DFT results

| crystal | symmetry | system | experiment | theory | calculated band gap [eV] |
|---|---|---|---|---|---|
| Pb2Pd | I4/mcm | on the lattice of PdIn2 | unstrained Pb2Pd (C16, I4/mcm): band gap 0 eV (a metal, no gap) | DFT-HSE06 | 0.00 |
| BaO2Zn | P3_121 | -3.6% uniaxial strain along [0001], other dimensions held | - | r²SCAN+SOC | 3.06 |